AgSb2Se6 in P-31m, (10-11) surface by r²SCAN+rVV10 -> work function φ 5.3 eV